r²SCAN+rVV10 predicts that the reaction SiH3CH3(g) → SiH2CH3* + H* (dissociative adsorption) at facing atoms of two dimer rows (bare Si and bare Si) on unpassivated, adsorbate-free Si(001) surface, 2×1 (A = 2.36 nm² per surface cell) (remark: not checked against measurements) has an adsorption energy before reaction (negative if bound) of -0.61 eV. transition-state theory on rev-vdW-DF2//r²SCAN+rVV10 predicts that ethanethiol adsorbed on clean (0001) facet of Ru (A = 1.01 nm² per cell) (remark: this method missed its lab check on desorption) has a Arrhenius activation energy of molecular desorption (250 °C) of 1.60 eV, a log10 of the rate constant of molecular desorption in s⁻¹ (150 °C) of -1.7, a log10 of the rate constant of molecular desorption in s⁻¹ (250 °C) of 2.0, a log10 of the rate constant of molecular desorption in s⁻¹ (350 °C) of 4.4 and a log10 of the rate constant of molecular desorption in s⁻¹ (450 °C) of 6.2. transition-state theory on optB88-vdW//r²SCAN+rVV10 (no better than guessing on published processes) gives the initial uptake of MoCl5 after the inhibitor 3-hexyne (100 Pa; a layer with a one-molecule gap in each cell wherever it stays) on native molybdenum oxide, modeled as amorphous MoO3 with 4.1 OH groups per nm², compared with amorphous SiO2 with 4.1 OH groups per nm² (P_prec = 10 Pa) (remark: r2SCAN+rVV10 missed its lab check on sticking probabilities; first steps on ideal surfaces, not a film's selectivity; one patch of a glass that a learned potential made; the slab has a lower form; this approach missed its lab check on selectivity; uptake on SiO2 may be too low; uptake on oxidised Mo is rough) a log10 of the uptake rate on oxidised Mo over that on SiO2 (250 °C) of -0.4. rev-vdW-DF2 predicts that CH3CN on the mixed cobalt/silicon-terminated CoSi (100) surface (remark: this method missed its lab check) has an adsorption energy (negative if bound) of -1.31 eV and a formation energy (against CH4(g), NH3(g) and H2(g)) of 2.09 eV. r²SCAN predicts that GaAs in F-43m ((100) equi-biaxial tensile straining with free Poisson relaxation perpendicular to the plane) has a mean in-plane true stress (at 12% biaxial strain) of 9.62 GPa, a mean in-plane true stress (at 14% biaxial strain) of 10.4 GPa, a mean in-plane true stress (at 16% biaxial strain) of 11.0 GPa, a mean in-plane true stress (at 18% biaxial strain) of 11.5 GPa, a mean in-plane true stress (at 20% biaxial strain) of 11.8 GPa and a mean in-plane true stress (at 21.1% biaxial strain) of 11.8 GPa. ωB97X-D3(BJ) predicts that gaseous NH2SiH2OSiH2OSiH2OH has a dipole moment of 2.94 D. DD-PBE0 on HSE06 geometries gives a defect pair of a Cl-on-C substitution and a vacant C site in 4H-SiC in P63mc (4H polytype, charge +2, spin 1/2, on the quasi-cubic site of C and the quasi-cubic site of C, about C1 symmetry, nucleus: Si with 2 C at 2.01 to 2.04 Å and 3 Si at 2.30 to 2.65 Å, 2.65 Å from the atom with the most spin) a net spin on the atom (in its Voronoi cell) of 0.109 electrons. HSE06 ΔSCF on r²SCAN geometries predicts that a C-on-S substitution in 2H-MoS2 (2H polytype, at the measured lattice, charge -2, atom: S with 3 Mo at 2.42 Å and 1 C at 2.76 Å, 2.8 Å from the defect) (remark: such values missed their lab check, which had only other elements) has a core-level S 2p binding-energy shift (relative to the perfect crystal) of -1.19 eV. harmonic transition-state theory on rev-vdW-DF2 gives the reaction SiClN(C(CH3)(NCH3))(CH3)* → SiN(C(CH3)(NCH3))(CH3)* + Cl* on Ni/Si-terminated NiSi(111) (remark: this method missed its lab check on barriers; the surface itself rearranges) a log10 of the forward rate constant in s⁻¹ (200 °C) of 11.5, a log10 of the forward rate constant in s⁻¹ (300 °C) of 11.9, a log10 of the forward rate constant in s⁻¹ (400 °C) of 12.1 and a log10 of the backward rate constant in s⁻¹ (300 °C, per site at unit coverages) of 3.3. r²SCAN gives SiO2 in P3121 (α-quartz phase, under hydrostatic tensile stress) (remark: the structure may change to another form before the highest stress) a volume change (at 10% mean linear strain) of 33.1 %, a volume change (at 12% mean linear strain) of 40.5 %, a volume change (at 14% mean linear strain) of 48.1 %, a volume change (at 16% mean linear strain) of 56.1 %, a volume change (at 18% mean linear strain) of 64.3 % and a volume change (at 18.5% mean linear strain) of 66.4 %. ωB97M(2)//PBE0-D3(BJ) gives the gas-phase reaction NbO(NMe2)3 → Nb(O)H(NMe2)2 + MeN=CH2 (remark: not checked against measurements) a reaction enthalpy at 298 K of 183.3 kJ/mol. ωB97M(2)//PBE0-D3(BJ) gives the gas-phase reaction Si2Cl6 + NH3 → SiCl3(NH2) + SiHCl3 (remark: not checked against measurements; the barrier from the reactants' complex may be much higher) an activation enthalpy at 298 K (one step, from separated reactants) of 131.8 kJ/mol. harmonic transition-state theory on r²SCAN+rVV10//rev-vdW-DF2 gives cyclo[C(CH)CHCHCHCH]_ads → cyclo[C(C)CHCHCHCH]_ads + H_ads at the rhodium (111) surface (remark: the same calculation in rev-vdW-DF2 missed its lab check on barriers; the slab's lower magnetic state isn't used) a log10 of the forward rate constant in s⁻¹ (200 °C) of 8.8, a log10 of the forward rate constant in s⁻¹ (300 °C) of 9.6, a log10 of the forward rate constant in s⁻¹ (400 °C) of 10.1 and a log10 of the backward rate constant in s⁻¹ (300 °C, per site at unit coverages) of 7.6. HSE06-D3//r²SCAN+rVV10 predicts that F2 adsorbed on β-Si3N4(0001) with 6.0 OH and 6.0 NH per nm² (coverage 0.67 per nm², reacted: split into HF (with H from the surface, unbound) and F (on N), 1 F-F bond opened) (remark: not checked against measurements; the surface is metastable, as it has a lower form; other products may be lower) has a reactive adsorption energy from the gas (negative if exothermic) of -2.36 eV. rev-vdW-DF2 predicts that SiF2 adsorbed on Si-terminated CoSi2(111) (remark: this method missed its lab check on binding energies) has a harmonic free energy of adsorption at 10 Pa (200 °C) of -0.71 eV, a harmonic free energy of adsorption at 10 Pa (300 °C) of -0.46 eV and a harmonic free energy of adsorption at 10 Pa (400 °C) of -0.20 eV. RPBE on r²SCAN geometries gives Zr_i in amorphous TiN (seeded in the largest open-volume sites and relaxed, site-averaged) (remark: the same calculation in r2SCAN missed its lab check; a learned potential made the glass; the glass settled further at some sites; single hops understate the barrier to diffusion) a barrier of the easiest single hop of 2.09 eV and a solution energy at the easiest hop's saddle (against bulk Zr) of 1.04 eV.